According to PBE0-D3(BJ)//ωB97X-D3(BJ), CoH(PF3)3 + SiH2Cl2 → CoH(SiH2Cl)Cl(PF3)3 (gas phase, oxidative addition) (remark: the same calculation in ωB97M-V missed its lab check on transition metals' reaction enthalpies; an atom bridges the metal and another atom in the product) has a H(products) − H(reactants) at 298 K of -53.8 kJ mol⁻¹.

At the PW6B95-D3(BJ)//ωB97X-D3(BJ) level, Zr(CH3)2F2 + Al(CH3)3 → Zr(CH3)3F + Al(CH3)2F (gas-phase ligand exchange) (remark: not checked against measurements) shows a H(products) − H(reactants) at 298 K of 32.2 kJ mol⁻¹.

At the PBE0-D3(BJ)//ωB97X-D3(BJ) level, the gas-phase ligand exchange ScCl3 + Si(CH3)3(N(CH3)2) → Sc(N(CH3)2)Cl2 + SiCl(CH3)3 (remark: not checked against measurements) shows a H(products) − H(reactants) at 298 K of 18.9 kJ mol⁻¹.

According to r2SCAN-D4//ωB97X-D3(BJ), the protolysis CrO2Cl2 + HN(CH3)2 → CrO2(N(CH3)2)Cl + HCl (gas phase) (remark: the same calculation in ωB97M-V missed its lab check on transition metals' reaction enthalpies) has a H(products) − H(reactants) at 298 K of -27.0 kJ mol⁻¹.

According to ωB97M-V//ωB97X-D3(BJ), the gas-phase protolysis Nb(OH)3F2 + H2O → Nb(OH)4F + HF (remark: this method missed its lab check on transition metals' reaction enthalpies) has a H(products) − H(reactants) at 298 K of 36.7 kJ mol⁻¹, a reaction Gibbs energy ΔrG at 100 °C and 1 bar of 42.8 kJ mol⁻¹, a reaction Gibbs energy ΔrG at 200 °C and 1 bar of 44.1 kJ mol⁻¹, a reaction Gibbs energy ΔrG at 300 °C and 1 bar of 45.3 kJ mol⁻¹ and a reaction Gibbs energy ΔrG at 400 °C and 1 bar of 46.3 kJ mol⁻¹.

According to PW6B95-D3(BJ)//ωB97X-D3(BJ), the gas-phase ligand exchange Pt(CH3)2(cod) + Al(N(CH3)2)3 → Pt(N(CH3)2)(CH3)(cod) + Al(N(CH3)2)2(CH3) (cod: 1,5-cyclooctadiene) (remark: not checked against measurements) has a H(products) − H(reactants) at 298 K of 77.3 kJ mol⁻¹.

According to ωB97M-V//ωB97X-D3(BJ), the gas-phase abstraction Ru(CH3)Cp(CO)2 + NH2 → Ru(CH2)Cp(CO)2 + NH3 (remark: this method missed its lab check on transition metals' reaction enthalpies) has a H(products) − H(reactants) at 298 K of -31.2 kJ mol⁻¹, a reaction Gibbs energy ΔrG at 100 °C and 1 bar of -36.4 kJ mol⁻¹, a reaction Gibbs energy ΔrG at 200 °C and 1 bar of -37.8 kJ mol⁻¹, a reaction Gibbs energy ΔrG at 300 °C and 1 bar of -39.3 kJ mol⁻¹ and a reaction Gibbs energy ΔrG at 400 °C and 1 bar of -40.8 kJ mol⁻¹.

At the ωB97M-V//ωB97X-D3(BJ) level, the gas-phase protolysis NbCp(CO)4 + HCl → NbCl(CO)4 + CpH (remark: this method missed its lab check on transition metals' reaction enthalpies) shows a H(products) − H(reactants) at 298 K of 107.6 kJ mol⁻¹, a reaction Gibbs energy ΔrG at 100 °C and 1 bar of 96.7 kJ mol⁻¹, a reaction Gibbs energy ΔrG at 200 °C and 1 bar of 93.7 kJ mol⁻¹, a reaction Gibbs energy ΔrG at 300 °C and 1 bar of 90.8 kJ mol⁻¹ and a reaction Gibbs energy ΔrG at 400 °C and 1 bar of 88.0 kJ mol⁻¹.

At the PW6B95-D3(BJ)//ωB97X-D3(BJ) level, the gas-phase insertion MoCp2Cl2 + SiF2 → Mo(SiClF2)Cp2Cl (remark: the same calculation in ωB97M-V missed its lab check on transition metals' reaction enthalpies) shows a H(products) − H(reactants) at 298 K of -255.7 kJ mol⁻¹.

At the PBE0-D3(BJ)//ωB97X-D3(BJ) level, the homogeneous gas reaction SiH(CH3)3 + SiCl2 → CH3SiH(CH3)SiCl2CH3 (bond insertion) shows a H(products) − H(reactants) at 298 K of -170.6 kJ mol⁻¹.

At the ωB97M-V//ωB97X-D3(BJ) level, WH(O)Cl3 + SiH4 → WH2(O)Cl2 + SiH3Cl (gas-phase ligand exchange) (remark: not checked against measurements) shows a H(products) − H(reactants) at 298 K of -22.7 kJ mol⁻¹, a reaction Gibbs energy ΔrG at 100 °C and 1 bar of -29.5 kJ mol⁻¹, a reaction Gibbs energy ΔrG at 200 °C and 1 bar of -31.4 kJ mol⁻¹, a reaction Gibbs energy ΔrG at 300 °C and 1 bar of -33.2 kJ mol⁻¹ and a reaction Gibbs energy ΔrG at 400 °C and 1 bar of -35.0 kJ mol⁻¹.

According to PW6B95-D3(BJ)//ωB97X-D3(BJ), the gas-phase conversion of AlH(CH3)(NH2) to AlH(NH2)2 via protonolysis by NH3 with release of CH4 has a H(products) − H(reactants) at 298 K of -91.4 kJ mol⁻¹.

At the PW6B95-D3(BJ)//ωB97X-D3(BJ) level, the vapor-phase conversion of IrCl(CO)3 and CH3 into Ir(CO)3 and CH3Cl by an abstraction mechanism (remark: the same calculation in ωB97M-V missed its lab check on transition metals' reaction enthalpies; strong spin-orbit coupling is left out) shows a H(products) − H(reactants) at 298 K of 28.3 kJ mol⁻¹.

At the r2SCAN-D4//ωB97X-D3(BJ) level, WHCl4 + SiH4 → WH2Cl3 + SiH3Cl (gas-phase ligand exchange) (remark: not checked against measurements; a structure keeps a stray imaginary mode; strong spin-orbit coupling is left out) shows a H(products) − H(reactants) at 298 K of -0.9 kJ mol⁻¹.

At the r2SCAN-D4//ωB97X-D3(BJ) level, WH3Cl2 + AlH3 → WH4Cl + AlH2Cl (gas-phase ligand exchange) (remark: not checked against measurements; strong spin-orbit coupling is left out) shows a H(products) − H(reactants) at 298 K of -10.7 kJ mol⁻¹.

At the ωB97M-V//ωB97X-D3(BJ) level, Ti(CH3)2Cl2 + Al(CH3)3 → Ti(CH3)3Cl + Al(CH3)2Cl (gas-phase ligand exchange) (remark: not checked against measurements) shows a H(products) − H(reactants) at 298 K of 16.5 kJ mol⁻¹, a reaction Gibbs energy ΔrG at 100 °C and 1 bar of 10.1 kJ mol⁻¹, a reaction Gibbs energy ΔrG at 200 °C and 1 bar of 8.6 kJ mol⁻¹, a reaction Gibbs energy ΔrG at 300 °C and 1 bar of 7.1 kJ mol⁻¹ and a reaction Gibbs energy ΔrG at 400 °C and 1 bar of 5.6 kJ mol⁻¹.